Calculated properties

beta-silicon nitride, Ta interstitial (Ta_i) by HSE06 => acceptor ionization energy (0/1-) 5.23 eV, (0/1-) thermodynamic transition level below the conduction band edge 0.54 eV
monoclinic RhYLa2O6 (P21/c, no. 14), N substitutional on O (N_O), site multiplicity 4, Wyckoff letter e, coordinates 0.37 0.21 0.06 by HSE06 => (1+/0) thermodynamic transition level above the valence band edge 0.86 eV, donor ionization energy (1+/0) 2.77 eV, acceptor ionization energy (0/1-) 1.37 eV, (0/1-) thermodynamic transition level below the conduction band edge 2.26 eV
tetragonal CdMgSi2As4 (I-4, no. 82), vacant Cd site (Va_Cd) by HSE06 => (1-/2-) thermodynamic transition level above the valence band edge 0.65 eV, (1-/2-) thermodynamic transition level below the conduction band edge 1.23 eV
bismuthinite (bismuth trisulfide), vacant Bi site (Va_Bi), 4c site (0.01, 0.25, 0.17) by HSE06 => (3+/1+) thermodynamic transition level above the valence band edge 0.74 eV, (3+/1+) thermodynamic transition level below the conduction band edge 1.24 eV, (1+/3-) thermodynamic transition level above the valence band edge 1.19 eV, (1+/3-) thermodynamic transition level below the conduction band edge 0.79 eV
HfZrO4 (Pc), Al on Zr's site next to Ta on Hf's site, an ordered alloy by PBE0 (remark: some electrons of Al_Zr–Ta_Hf(-3) may be the host's own) => (2-/3-) thermodynamic transition level above the valence band edge 5.61 eV
orthorhombic Be2PN3 (Cmc21, no. 36), vacant N site (Va_N), Wyckoff site 8b, x = 0.16, y = 0.17, z = 0.38 by r²SCAN with HSE06 band edges (remark: further charges may be stable) => (3+/2+) thermodynamic transition level above the valence band edge 0.55 eV, (3+/2+) thermodynamic transition level below the conduction band edge 5.78 eV, (2+/1+) thermodynamic transition level above the valence band edge 0.90 eV, (2+/1+) thermodynamic transition level below the conduction band edge 5.42 eV, (1+/1-) thermodynamic transition level above the valence band edge 4.64 eV, (1+/1-) thermodynamic transition level below the conduction band edge 1.68 eV
CuAu-ordered GaAs0.5P0.5, Ce substitutional on Ga (Ce_Ga) by r²SCAN with HSE06 band edges => (1+/0) thermodynamic transition level above the valence band edge 0.31 eV, donor ionization energy (1+/0) 1.59 eV
2H-tungsten disulphide, Cr substitutional on W (Cr_W) by r²SCAN+rVV10 with HSE06 band edges => acceptor ionization energy (0/1-) 1.17 eV, (0/1-) thermodynamic transition level below the conduction band edge 0.41 eV
monoclinic antimony(III) sulfide (C2/m, no. 12), antisite S on the Sb sublattice (S_Sb), 4i site at (0.13, 0, 0.49) by HSE06 => (1+/1-) thermodynamic transition level above the valence band edge 0.68 eV, (1+/1-) thermodynamic transition level below the conduction band edge 0.93 eV
scheelite-type potassium pertechnetate, Cl substitutional on O (Cl_O) by HSE06 => (1+/0) thermodynamic transition level above the valence band edge 2.71 eV, donor ionization energy (1+/0) 2.06 eV, acceptor ionization energy (0/1-) 4.51 eV, (0/1-) thermodynamic transition level below the conduction band edge 0.26 eV
monoclinic Cd2HgS3 (Cc, no. 9), vacant S site (Va_S), 4a site at (0.37, 0.42, 0.12) by HSE06 (remark: further charges may be stable) => (2+/0) thermodynamic transition level above the valence band edge 1.11 eV, (2+/0) thermodynamic transition level below the conduction band edge 0.41 eV
tetragonal BeCu2SiS4 (I-42m, no. 121), vacant Si site (Va_Si) by HSE06 (remark: further charges may be stable) => (3-/4-) thermodynamic transition level above the valence band edge 2.11 eV, (3-/4-) thermodynamic transition level below the conduction band edge 0.60 eV
hexagonal Ga2CaAs2 (P63/mmc, no. 194), Ge substitutional on As (Ge_As) by r²SCAN with HSE06 band edges => acceptor ionization energy (0/1-) 0.01 eV, (0/1-) thermodynamic transition level below the conduction band edge 0.47 eV
sphalerite-type cadmium telluride, pair made of a Ga substitutional on Cd and an In substitutional on Cd (Ga_Cd–In_Cd) by r2SCAN => (2+/0) thermodynamic transition level above the valence band edge 1.07 eV
orthorhombic distrontium silicide, P substitutional on Si (P_Si) by r²SCAN with HSE06 band edges (remark: further charges may be stable) => (1+/0) thermodynamic transition level above the valence band edge 0.81 eV, donor ionization energy (1+/0) 0.01 eV
orthorhombic perovskite calcium zirconium oxide, Cl substitutional on O (Cl_O), 4c site (0.46, 0.25, 0.61) by r²SCAN with HSE06 band edges (remark: further charges may be stable) => (1+/0) thermodynamic transition level above the valence band edge 5.41 eV, donor ionization energy (1+/0) 0.24 eV